DFT results

monoclinic HfO2, Ni hopping between interstitial positions, neutral; CCSD(T) embedded in RPA+ (remark: this method missed its lab check); migration barrier (within the (1 0 0) plane) 1.92 eV
Ca5P8 [C2/m], Si on P's site, site 4i at 0.45 0 0.34; HSE06 (remark: further charges may be stable); transition level above valence band (+1/-1) 0.11 eV; transition level below conduction band (+1/-1) 1.78 eV
AlInSb2 [R3m, #160], vacancy on the Al sublattice (VAl), in the growth environment that most promotes this defect; r2SCAN+rVV10 with HSE06 band edges; formation energy with Fermi level at valence band top (charge +1) 2.25 eV; formation energy with Fermi level at valence band top (charge 0) 2.15 eV; formation energy with Fermi level at valence band top (charge -1) 2.17 eV; formation energy with Fermi level at valence band top (charge -3) 3.44 eV
ZrTaSb [I4/mmm], (110) surface, ending in half a plane of Ta over ZrSb; r²SCAN; surface energy 1.54 J/m²